DFT results

Within PBEsol, a slab cut parallel to the (10-10) plane of BaMg2 (t ≈ 11 Å, outermost Mg atoms replaced with Na) is found to have a work function of 2.45 eV.